Computed values

[LAK] wulfenite (PbMoO4) (space group I41/a): hole mass (harmonic mean over directions) = 1.464 m_e
[DFT (PBEsol)] Zn8SeS3Te4 (space group I-4m2, No. 119): hole mass (harmonic mean over directions) = 0.220 m_e, energy of mixing from Zn2SeTe and Zn2STe in the P-4m2 structure = 1.692 meV/atom
[DFT (PBEsol)] Ga6PN5 (space group P31m, No. 157): hole mass (harmonic mean over directions) = 0.395 m_e, shear modulus (Hill average) = 90.75 GPa, Young's modulus (Hill average) = 229.2 GPa, highest zone-centre vibration of the computed cell = 646.4 cm⁻¹, energy of mixing from GaN and GaP in the P63mc structure = 103.6 meV/atom, Poisson's ratio (Hill average) = 0.263
[PBE+SOC] Cd2RbCsF6 (space group Fm-3m, No. 225) (remark: doubtful): hole mass (harmonic mean over directions) = 0.998 m_e
[PBE+D3(BJ)] 1T-tin(IV) selenide (space group P-3m1, No. 164): hole mass (harmonic mean over directions) = 0.507 m_e
[DFT (PBE)] InYSc2O6 (space group R3, No. 146) (remark: doubtful): hole mass (harmonic mean over directions) = 2.980 m_e
[r2SCAN+D4] Zn4MgCdSe6 (space group P3m1, No. 156): hole mass (harmonic mean over directions) = 0.449 m_e, energy of mixing from CdZn5Se6 and CdMg5Se6 in the P3m1 structure = 6.374 meV/atom
[PW91] Ge7Si3 (space group Imm2): hole mass (harmonic mean over directions) = 0.108 m_e
[rev-vdW-DF2] boron monoarsenide (space group P6_3/mmc, No. 194), freestanding sheet, 1 layer: hole mass (harmonic mean over directions) = 0.157 m_e
[revPBE] SnCs2Br2I4 (space group I4/mmm, No. 139) (remark: doubtful): hole mass (harmonic mean over directions) = 0.947 m_e
[DFT (PBEsol)] In2AlSc9N12 (space group C2/m, No. 12): hole mass (harmonic mean over directions) = 0.423 m_e, energy of mixing from Sc3InN4 and Sc3AlN4 in the R-3m structure = 11.14 meV/atom
[rSCAN] defect chalcopyrite zinc gallium telluride: hole mass (harmonic mean over directions) = 0.251 m_e
[DFT (PBE)] HgMgZn4S4Se2 (space group Cm): hole mass (harmonic mean over directions) = 0.411 m_e, energy of mixing from HgZn5S4Se2 and HgMg5S4Se2 in the Cm structure = 4.895 meV/atom
[DFT (PBE)] Cd3SSe2 (space group Cmc2_1, No. 36): hole mass (harmonic mean over directions) = 0.222 m_e
[PW91] Na2Sb2Te3Se (space group Pm, No. 6) (remark: doubtful): hole mass (harmonic mean over directions) = 0.528 m_e
[GLLB-SC] W2S3Se (space group Cm, No. 8): hole mass (harmonic mean over directions) = 0.690 m_e
[DFT (PBEsol)] K4IBr2Cl (space group I4/mmm, No. 139): hole mass (harmonic mean over directions) = 0.826 m_e, shear modulus (Hill average) = 9.13 GPa, Young's modulus (Hill average) = 23.37 GPa, highest zone-centre vibration of the computed cell = 137.3 cm⁻¹, Poisson's ratio (Hill average) = 0.280, longitudinal speed of sound in a polycrystal = 3.080 km/s
[PBE+D3(BJ)] HgCdMg2I8 (space group Pm, No. 6) (remark: doubtful): hole mass (harmonic mean over directions) = 1.369 m_e
[WC] rorisite (CaFCl) (space group P4/nmm) (remark: doubtful): hole mass (harmonic mean over directions) = 1.458 m_e
[DFT (PBE)] Sc2Sb2Se3Te3 (space group Pm, No. 6): hole mass (harmonic mean over directions) = 0.685 m_e
[PBE+D3(BJ)] In4Ga4S3Se5 (space group Pm): hole mass (harmonic mean over directions) = 0.209 m_e
[r2SCAN+SOC] WSnO5 (space group Pmc2_1, No. 26): hole mass (harmonic mean over directions) = 4.703 m_e
[DFT (PBEsol)] AlIn3GaP3As2 (space group Pm) (remark: doubtful: the gap is so narrow that the bands may be inverted): hole mass (harmonic mean over directions) = 0.119 m_e
[DFT (PBEsol)] Ga7AlC2O8 (space group P1, No. 1) (remark: doubtful): hole mass (harmonic mean over directions) = 0.986 m_e
[vdW-DF-C09] VLu2AsS8 (space group I-4m2, No. 119): hole mass (harmonic mean over directions) = 1.100 m_e
[PBE+D3] ZnI2O6 (space group P3, No. 143) (remark: doubtful): hole mass (harmonic mean over directions) = 1.994 m_e
[DFT (r2SCAN)] Ba2Sr3Ta2Nb2O15 (space group P3m1): hole mass (harmonic mean over directions) = 1.485 m_e
[vdW-DF-C09] SiV2MoO10 (space group P-4, No. 81): hole mass (harmonic mean over directions) = 2.247 m_e
[DFT-LDA] SnGeSe2 (space group Pmc2_1, No. 26), freestanding sheet, 2 layers: hole mass (harmonic mean over directions) = 0.237 m_e
[r2SCAN+D3(BJ)] MoWSe3Te (space group C2/m, No. 12), freestanding sheet, 1 layer: hole mass (harmonic mean over directions) = 0.540 m_e
[DFT (PBE)] VScCaSrO6 (space group I-4, No. 82) (remark: doubtful): hole mass (harmonic mean over directions) = 1.596 m_e
[DFT (r2SCAN)] monoclinic indium(II) selenide, freestanding sheet, 1 layer: hole mass (harmonic mean over directions) = 0.630 m_e